Computed values

With r²SCAN, we obtain for amorphous 29Y2O3–37.4SiO2–33.5ZrO2 (mol%) (remark: a learned potential made the glass) a static dielectric constant of 15.4. Calculations on amorphous Si51Ti22Al21B6 oxide with r²SCAN (remark: a learned potential made the glass) yield a static dielectric constant of 6.33. Calculations on amorphous Zr64Y36 oxynitride with 20% N with r²SCAN (remark: a learned potential made the glass) yield a static dielectric constant of 23.6. Calculations on amorphous Si81N19 (mass density 2.563 g cm⁻³) with r²SCAN (remark: a learned potential made the glass) yield a static dielectric constant of 16.0. Calculations on amorphous La32Zr29Al27Hf12 oxide with r²SCAN (remark: a learned potential made the glass) yield a static dielectric constant of 19.1. Calculations on amorphous 88.3SiO2–11.7Al2O3 (mol%) with r²SCAN (remark: a learned potential made the glass) yield a static dielectric constant of 4.25. With r²SCAN, we obtain for amorphous Ge53Hf47 oxide (remark: a learned potential made the glass) a static dielectric constant of 11.6. Calculations on amorphous Hf70Nb30 oxide with r²SCAN (remark: a learned potential made the glass) yield a static dielectric constant of 20.5. Calculations on amorphous Si92Al8 oxynitride with 42% N with r²SCAN (remark: a learned potential made the glass) yield a static dielectric constant of 6.47. Calculations on amorphous Sb38In5Se57 with r²SCAN (remark: a learned potential made the glass) yield a static dielectric constant of 32.1. Calculations on amorphous Si91Ca9 oxynitride with 39% N with r²SCAN (remark: a learned potential made the glass) yield a static dielectric constant of 6.31. Calculations on amorphous 77.5HfO2–15.6Ga2O3–6.9ZrO2 (mol%) with r²SCAN (remark: a learned potential made the glass) yield a static dielectric constant of 17.0. With r²SCAN, we obtain for amorphous Si31Se50Te19 (remark: a learned potential made the glass) a static dielectric constant of 7.15. With r²SCAN, we obtain for amorphous 94.7SiO2–5.3La2O3 (mol%) (remark: a learned potential made the glass) a static dielectric constant of 5.96. With r²SCAN, we obtain for amorphous 40.7ZrO2–29.4HfO2–13Nb2O5–16.9SrO (mol%) (remark: a learned potential made the glass) a static dielectric constant of 19.5. With r²SCAN, we obtain for amorphous 63.9Al2O3–36.1TiO2 (mol%) (remark: a learned potential made the glass) a static dielectric constant of 11.8. Calculations on amorphous 63.9SiO2–23.1B2O3–12.9P2O5 (mol%) with r²SCAN (remark: a learned potential made the glass) yield a static dielectric constant of 3.92. With r²SCAN, we obtain for amorphous Si0.93Zr0.07O0.096N1.27 (remark: a learned potential made the glass) a static dielectric constant of 9.53. Calculations on amorphous 52.7Ta2O5–32.1SiO2–15.3PbO (mol%) with r²SCAN (remark: a learned potential made the glass) yield a static dielectric constant of 14.9. With r²SCAN, we obtain for amorphous Ge27As26Se35S12 (remark: a learned potential made the glass) a static dielectric constant of 10.9. Calculations on amorphous 46.5SnO2–17In2O3–27.7SiO2–8.8Ga2O3 (mol%) with r²SCAN (remark: a learned potential made the glass) yield a static dielectric constant of 11.7. Calculations on amorphous 28.2Ta2O5–47.4ZrO2–24.4PbO (mol%) with r²SCAN (remark: a learned potential made the glass) yield a static dielectric constant of 22.9. With r²SCAN, we obtain for amorphous La66Ti34 oxide (remark: a learned potential made the glass) a static dielectric constant of 23.0. Calculations on amorphous Al36Hf34Zr30 oxide with r²SCAN (remark: a learned potential made the glass) yield a static dielectric constant of 17.1.